Computed values

compound	space group	case	theory	result	experimental value
Ta3C2N	P6_3/mmc, hexagonal	-	r2SCAN	density 14.51 g/cm3; energy above the lowest-energy combination of other phases 107 meV per atom; E_coh 8.12 eV/atom; DOS at the Fermi level 0.36 per eV per atom	-
SrCd2Ga2	I4/mmm, tetragonal	-	r2SCAN	density 6.42 g/cm3; energy above the lowest-energy combination of other phases -17 meV per atom; E_coh 2.33 eV/atom; DOS at the Fermi level 0.32 per eV per atom	-
LuZr2Ga3	Cmcm, orthorhombic	-	r2SCAN	density 7.81 g/cm3; energy above the lowest-energy combination of other phases 22 meV per atom; E_coh 4.73 eV/atom; DOS at the Fermi level 0.53 per eV per atom	-
magnesium manganite (MgMn2O4)	P4_122, tetragonal	-	r2SCAN	density 4.51 g/cm3; energy above the lowest-energy combination of other phases -4 meV per atom; E_coh 5.15 eV/atom	-
CeTa4B4	Immm, orthorhombic	-	PBE	density 12.47 g/cm3; energy above the lowest-energy combination of other phases 165 meV per atom; E_coh 7.44 eV/atom; DOS at the Fermi level 0.78 per eV per atom	-
Ca4MgO5	R-3m, rhombohedral	-	r2SCAN	density 3.42 g/cm3; energy above the lowest-energy combination of other phases 57 meV per atom; E_coh 5.54 eV/atom	-
CuBeP	F-43m, cubic	-	r2SCAN	density 4.56 g/cm3; energy above the lowest-energy combination of other phases 78 meV per atom; E_coh 3.85 eV/atom	-
Cs2Se2	Immm, orthorhombic	-	r²SCAN+rVV10	density 3.74 g/cm3; energy above the lowest-energy combination of other phases 43 meV per atom; E_coh 2.88 eV/atom	-
Ba2RhIrN2	P4_2/mnm, tetragonal	-	r²SCAN+rVV10	density 8.09 g/cm3; energy above the lowest-energy combination of other phases -23 meV per atom; E_coh 5.24 eV/atom; DOS at the Fermi level 0.19 per eV per atom	-
CuMnBr4	P2/m, monoclinic	-	r²SCAN+U+rVV10	density 4.77 g/cm3; energy above the lowest-energy combination of other phases 55 meV per atom; DOS at the Fermi level 0.33 per eV per atom	-
NbVF6	Fm-3m	-	r²SCAN+U	density 3.26 g/cm3; energy above the lowest-energy combination of other phases 5 meV per atom	-
LiNi2F6	Cmmm, orthorhombic	-	r²SCAN+U	density 4.25 g/cm3; energy above the lowest-energy combination of other phases 14 meV per atom; DOS at the Fermi level 0.15 per eV per atom	-
Ba2ZnN2	I4/mmm, tetragonal	-	r2SCAN	density 5.43 g/cm3; energy above the lowest-energy combination of other phases -71 meV per atom; E_coh 3.64 eV/atom	-
CsNaNpS3	Cmcm, orthorhombic	-	r2SCAN	density 4.61 g/cm3; E_coh 4.13 eV/atom	-
PdI2Br2	P2/c, monoclinic	-	rev-vdW-DF2	density 5.79 g/cm3	-
Hf2Re3Os	Ama2	-	r2SCAN	density 18.05 g/cm3; energy above the lowest-energy combination of other phases 62 meV per atom; E_coh 7.68 eV/atom; DOS at the Fermi level 0.75 per eV per atom	-
Hf2Ni	I4/mcm, tetragonal	-	PBE	density 12.76 g/cm3; energy above the lowest-energy combination of other phases 5 meV per atom; E_coh 6.19 eV/atom; DOS at the Fermi level 0.92 per eV per atom	-
BeAl2C2	P6_3mc, hexagonal	-	PBE	density 2.83 g/cm3; energy above the lowest-energy combination of other phases 31 meV per atom; E_coh 5.37 eV/atom	-
CsAuTe	Cmcm, orthorhombic	-	PBE	density 5.52 g/cm3; energy above the lowest-energy combination of other phases 14 meV per atom; E_coh 2.77 eV/atom	-
KNaThF6	P3, trigonal	-	r2SCAN	density 5.20 g/cm3; energy above the lowest-energy combination of other phases 21 meV per atom; E_coh 5.31 eV/atom	KNaThF6 (P-3): density 4.987 g/cm³ (X-ray density, X-ray diffraction)
ZnCr2Se2S2	F-43m, cubic	-	r2SCAN	density 4.82 g/cm3; energy above the lowest-energy combination of other phases 11 meV per atom; E_coh 3.73 eV/atom	-
Rb2Li4UO6	P1, triclinic	no spin	r2SCAN	density 4.71 g/cm3; E_coh 4.70 eV/atom	-
LiSrN	P4_2/mmc, tetragonal	-	r2SCAN	density 3.34 g/cm3; energy above the lowest-energy combination of other phases -16 meV per atom; E_coh 3.33 eV/atom	-
PaMoBe4	P-6m2, hexagonal	-	rev-vdW-DF2	density 8.03 g/cm3; energy above the lowest-energy combination of other phases 307 meV per atom; DOS at the Fermi level 0.68 per eV per atom	-